- zinc-blende boron phosphide (F4̄3m), substitutional zirconium impurity at the boron site (Zr_B): DD-RSH-CAM closest zirconium–phosphorus distance, charge state +1 2.30 Å, distance of the Zr atom from the lattice site, charge +1 0.90 Å, closest zirconium–phosphorus distance, charge state 0 2.34 Å, distance of the Zr atom from the lattice site, charge 0 0.88 Å